Simulation summary

[r2SCAN with HSE06 band edges + a polaron self-interaction correction] magnesium aluminum oxide spinel [Fd-3m], Ba at the Al position, in the growth that favours it most, with chemical potentials relative to the elements of -5.34 eV for Ba and -6.77 eV for Al (remark: not converged with the cell's size; not checked against measurements): E_form at the VBM (q = 0) = 7.08 eV
[LC-ωPBE-D3(BJ)/SMD//B3LYP-D4 with no outer waters] the aqueous equilibrium [Co(CH2N5)(H2O)5]²⁺ + CH2N5⁻ ⇌ [Co(CH2N5)(CH3N5)(OH)(H2O)3]⁺ + H2O, ligand, in any protonation state: 5-aminotetrazolate (remark: the same calculation in ωB97M-V/SMD missed its lab check; the method's mean absolute error on like measurements is 10.4 log units; a ligand is largely a radical, so the oxidation state is only formal): lg K for complex formation at 25 °C = 10.5